Task: estimate the r2SCAN result for Ca₃Ga₂Si₄ [No. 12].
Answer: L* 62, CIE a* 7, b* value -16 and C*_ab 17